Computed values

- monoclinic (P21/c) ZrO2 with Ta on 12.5% of the cation sites and N on 6.25% of the anion sites, stress-free, one quasi-random Zr28Ta4O60N4 cell: HSE06 on r2SCAN+rVV10 geometries (remark: not checked against measurements) theoretical band-gap energy (counting any defect levels) 4.41 eV